Simulation summary

| Crystal | Method | Remark | Binding energy of the free neutral atom to the sheet (positive if bound) [eV] |
|---|---|---|---|
| free-standing 2H-MoS2 monolayer with an adsorbed Na atom | r2SCAN+rVV10 | depends on the cell's size; not checked against measurements | 1.61 |
| free-standing 2H-WSe2 monolayer with an adsorbed B atom | HSE06 | the same atoms are lower as another defect; not checked against measurements | 1.96 |